Simulation summary

## WS2, Ti migration by the interstitial mechanism, bulk 2H, charge +1, unpaired electrons: 3
CCSD(T) embedded in RPA+ results
remark: The program warned of gap_may_close; The region's orbitals weren't clearly set apart from the rest in both structures, so the two regions may not be alike; The program warned of embedding_open_shell_cut and gap_may_close; this method missed its lab check
migration barrier (within the (0 0 1) plane): 0.95 eV